## fluorinated monoclinic HfO2(001), with 7.6 bridging F per nm², after adsorbing 0.9 HF per nm², 1.05 nm² supercell
r2SCAN+rVV10 results
remark: the starting surface has a lower form
mean Bader charge (added H bonded to 1 O): 0.63 e
mean H-O bond length (added H bonded to 1 O): 0.965 Å